Calculations on the silver nickel oxide AgNiO<sub>2</sub> (C2/m) with r²SCAN yield a formation enthalpy of -0.81 eV atom⁻¹. Calculations on the rubidium zinc chromium selenide Rb<sub>4</sub>ZnCrSe<sub>4</sub> (Cmme) with PBE yield a highest magnetic moment on any atom of 3.31 μ_B, a saturation magnetisation μ_0M_s of 0.00 T and an E(lowest non-FM order) − E(FM) of -100 meV per magnetic atom. Calculations on the uranium titanium nitride UTi<sub>2</sub>N<sub>2</sub> (P-3m1) with r²SCAN yield a magnetic moment per atom of 0.08 μ_B/atom. Calculations on Sr2ThTe4 (I-42d) with r²SCAN+rVV10 yield a magnetic moment per atom of 0.00 μ_B/atom. Experimentally, SrO (Fm-3m) has a density of 5.1 g/cm³ (cubic, 298 K) and a cohesive energy of 1002 kJ/mol (atomization energy of the solid, per formula unit). With r²SCAN+rVV10, we obtain for rocksalt SrO (Fm-3m) a D<sub>calc</sub> of 5.07 g cm⁻³, an energy above the convex hull of competing phases of -847 meV/atom and an energy of cohesion of 5.44 eV atom⁻¹. With LDA against the same mixture, we obtain for the thorium iridium germanide ThIrGe (Pnma) (compare: mixture) a LDA decomposition energy (compound minus competing-phase mixture) of -20 meV/atom. With r²SCAN, we obtain for LaAgAu intermetallic (I4mm) a shear modulus G of 9 GPa and a modulus of elasticity in tension of 26 GPa. With r²SCAN, we obtain for the magnesium cadmium telluride MgCdTe<sub>2</sub> (R3m) a magnetic moment per atom of 0.00 μ_B/atom. With r²SCANh, we obtain for Si<sub>2</sub>SeS<sub>3</sub> (F222) a formation enthalpy of -0.67 eV atom⁻¹. With r²SCAN+D4, we obtain for AsCl<sub>5</sub> (Pmmn) a D<sub>calc</sub> of 2.48 g cm⁻³ and an energy above the convex hull of competing phases of 19 meV/atom. With r²SCAN, we obtain for the lithium indium gallium sulfide Li<sub>2</sub>InGaS<sub>4</sub> (Pc) a D<sub>calc</sub> of 3.16 g cm⁻³, an energy above the convex hull of competing phases of 0 meV/atom and an energy of cohesion of 3.69 eV atom⁻¹. Calculations on the sodium cobalt sulfide NaCoS<sub>2</sub> (C2/c) with r²SCAN (remark: the magnetic order is undecided) yield a magnetic moment per atom of 0.00 μ_B/atom.